Simulation summary

With revPBE+D3(BJ), we obtain for a (11$\bar{2}$0)-oriented In$_2$PSb surface (space group R3m) (4.4 Å thick film) an ionization energy of 5.02 eV.